Calculated properties

TiAlO3 (No. 62) (biaxial ε∥ = +4.5%, (001) plane) was studied in BEEF-vdW, where its density of states within about 0.4 eV of the Fermi level equals 0.348 states/eV per atom, its spin polarisation near the Fermi level equals 99.36 %, its largest spin moment on one atom equals 0.928 μB, its energy relative to the unstrained cell equals 39.11 meV/atom and its mean in-plane stress, positive in tension equals 13.46 GPa.

Within DFT-r2SCAN, CrPt2In (No. 123) ((001) biaxial strain, ε∥ = +2.4%, ε⊥ = 0) is found to have a net magnetic moment of 0.0 μB/atom.

Within DFT-r2SCAN, ordered Sn0.5Ge0.5Se0.125S0.125Te0.75 (No. 6) (biaxial ε∥ = -2%, (001) plane) is found to have a volume of 29 Å³/atom.

Hf4V5 (No. 139) was studied in DFT-r2SCAN, where its net magnetic moment equals 1.0 μB/atom.

Within rev-vdW-DF2, Cd2Al2Se3Te2 (P-3m1) (+1.5% biaxial strain in the (0001) plane) is found to have a calculated band gap of 0.9 eV.

Zr2FeIn (P4/mmm) was studied in DFT-r2SCAN (remark: doubtful: it relaxed to a cell whose proportions differ from the given one's by over 8%), where its formation energy equals -0.2 eV/atom.

Within DFT-PBEsol, Mn2CoPtNi2 (No. 99) is found to have a density of states within about 0.2 eV of the Fermi level of 1.321 states/eV per atom, a spin polarisation near the Fermi level of 11.21 %, a largest spin moment on one atom of 3.125 μB, an orbital moment of the most magnetic element of 0.000 μB, a shear modulus (Hill average) of 56.58 GPa and a Young's modulus (Hill average) of 153.1 GPa.

Y4LuP5 (No. 87) (biaxial ε∥ = +2%, (001) plane) was studied in PET-OMat-S (machine-learned potential), where its volume equals 23 Å³/atom.

Within rMS-RPBEl, Y4Sb3Bi (No. 13) is found to have a density of states within about 0.4 eV of the Fermi level of 0.137 states/eV per atom.

Within DFT-PBEsol, Co4RuSi5 (No. 83) is found to have a formation energy of -0.5 eV/atom.

Within DFT-r2SCAN, ordered MgSn0.5Si0.5N2 (No. 82) (biaxial ε∥ = -3%, (001) plane) is found to have a lattice constant a of 4.561 Å, a lattice constant c of 9.147 Å, a density of 4.389 g/cm³, a mean distance to the nearest neighbour of 1.870 Å, a shortest distance from Mg to its first shell of neighbours of 2.052 Å and a longest distance from Mg to its first shell of neighbours of 2.079 Å.

Ca2Cu6P5 (No. 139) (biaxial ε∥ = -1.6%, (001) plane) was studied in DFT-PBEsol, where its volume equals 14 Å³/atom.